layered hexagonal AlN(10-10), 14.3-Å-thick slab; GGA-PBE; surface energy σ 1.8 J m⁻²